GFN1-xTB (tight binding) run on rhombohedral MoS2, at 2 GPa (remark: doubtful: it relaxed to a cell whose proportions differ from the given one's by over 8%) finished: lowest zone-centre optic mode frequency (negative when imaginary) = 245.0 cm-1